| Crystal | System | Theory | Remark | Initial-state chemical shift of the Ga 1s binding energy from its mean in the defect-free film [eV] | Ga 1s binding energy shift in the initial-state approximation, relative to the same atom without the defect [eV] |
|---|---|---|---|---|---|
| amorphous Ga-Zn oxide (Ga:Zn = 2:1) | Ga atom (bonded to 4 O; 2.98 Å from the defect) at interstitial H (charge +1; as a hydroxyl; nearest metals Ga at 2.3 Å, Zn at 2.6 Å, Zn at 2.6 Å, Ga at 3.0 Å and Zn at 3.3 Å) | r2SCAN meta-GGA | not checked against measurements; a learned potential made the glass; without the cell's charged background, about 0.2 eV higher per unit of positive charge; with the core hole its sign may differ | 0.02 | 0.06 |
| a-Ga-Zn-O (cation ratio Ga:Zn = 5:1) | Ga atom (bonded to 4 O; 2.32 Å from the defect) at interstitial H (charge +1; as a hydroxyl; nearest metals Ga at 2.3 Å, Zn at 2.4 Å, Zn at 2.8 Å, Ga at 3.0 Å and Ga at 3.3 Å) | r2SCAN meta-GGA | not checked against measurements; a learned potential made the glass; without the cell's charged background, about 0.2 eV higher per unit of positive charge; with the core hole its sign may differ | -0.19 | 0.23 |
| amorphous In-Ga oxide (In:Ga = 1:5) | Ga atom (bonded to 4 O; 3.83 Å from the defect) at interstitial H (charge -1; as a hydroxyl; nearest metals Ga at 2.4 Å, In at 2.6 Å, Ga at 2.7 Å, Ga at 2.9 Å and Ga at 2.9 Å) | r2SCAN meta-GGA | not checked against measurements; a learned potential made the glass; metals trap two of the electrons, and in HSE06 such forms are almost never as stable as charge +1; without the cell's charged background, about 0.2 eV higher per unit of positive charge; with the core hole its sign may differ | -0.19 | 0.04 |
| a-Ga-Zn-O (cation ratio Ga:Zn = 1:1) | Ga atom (bonded to 4 O; 3.70 Å from the defect) at interstitial H (charge +1; as a hydroxyl; nearest metals Ga at 2.4 Å, Zn at 2.7 Å, Ga at 2.8 Å, Zn at 2.8 Å and Ga at 3.4 Å) | r2SCAN meta-GGA | not checked against measurements; a learned potential made the glass; without the cell's charged background, about 0.2 eV higher per unit of positive charge; with the core hole its sign may differ | 0.28 | 0.15 |
| Ga₂O₃ with an amorphous structure | Ga atom (bonded to 4 O; 3.06 Å from the defect) at an O vacancy (charge +2; the missing O was bonded to 3 Ga; nearest metals Ga at 1.8 Å, Ga at 2.5 Å, Ga at 2.5 Å, Ga at 2.5 Å and Ga at 3.1 Å) | r2SCAN meta-GGA | not checked against measurements; a learned potential made the glass; includes a lasting rearrangement of the glass; without the cell's charged background, about 0.2 eV higher per unit of positive charge; with the core hole its sign may differ | 0.39 | 0.18 |